DFT results

Calculations on AgScS2 (P3m1, No. 156) with r²SCAN+rVV10 yield an E_form of -1.43 eV atom⁻¹.
With GGA-PBEsol, we obtain for YRuP (P4/nmm) a magnetic moment of 0.00 μB per atom.
With r²SCAN+rVV10, we obtain for RbTlCrO4 (Pnma, No. 62) a magnetic moment of 0.00 μB per atom.
With r²SCAN+rVV10, we obtain for La3MgBi5 (P63/mcm, No. 193) a volume of 30.2 Å3/atom.